1. Sr₂Ta₂O₅N [P4/mmm]: r2SCAN meta-GGA C_abs/V of a small sphere in water (400–700 nm) 3.6 μm²/μm³, C_abs/V of a small sphere in water (700–1350 nm) 38 μm²/μm³
2. Mg16Al12P [R3m]: r2SCAN meta-GGA occupation n_3p per Al atom 3.0, centroid of the occupied Al 3p PDOS (EF = 0) -3.34 eV, occupation n_3p per P atom 3.8, centroid of the occupied P 3p PDOS (EF = 0) -3.70 eV
3. CuIn₂F₈ [C2/m]: r2SCAN shifted to the HSE06 gap static index of refraction (electronic only) 1.50, ion-clamped dielectric constant 2.24, index of refraction at 589 nm 1.51, optical birefringence (λ → ∞) 0.029, birefringence at 589 nm 0.030, Vd 76
4. La₆Al₃S₁₄ [P3]: r2SCAN meta-GGA mean atomic volume 23.5 Å³ per atom
5. Cu₂MgCr₄S₈ [R3̄m]: r2SCAN meta-GGA B/G 1.77, longitudinal sound velocity 6.47 km s⁻¹, sound velocity vT (shear mode) 3.67 km s⁻¹, average elastic wave velocity vm 4.08 km s⁻¹, TD 474 K, minimum lattice thermal conductivity 1.2 W/m-K
6. La₂YScSb₄ [P2/m]: r2SCAN+rVV10 plasma energy 1.63 eV, RMS Fermi velocity 5.24 ×10⁵ m/s, ρλ 100 ×10⁻¹⁶ Ω m², minimum plasma energy ħω_p 1.55 eV, Drude plasma energy (maximum over directions) 1.78 eV, product of bulk resistivity and mean free path (ρ0λ) along the optimal axis 86.9 ×10⁻¹⁶ Ω m²
7. LaTaRh2Sb2 [Pmn21]: r2SCAN + SOC SOC-corrected r2SCAN band gap 0.62 eV
8. MgPd₂Al₅ [Immm]: r2SCAN meta-GGA Vzz at the Mg nucleus 2.47 ×10²¹ V/m², ηQ(Mg) 0.35, magnitude of the Mg quadrupole coupling constant 11.9 MHz, max. NQR freq. (Mg) 3.49 MHz, Vzz at the Pd nucleus -6.39 ×10²¹ V/m², ηQ(Pd) 0.19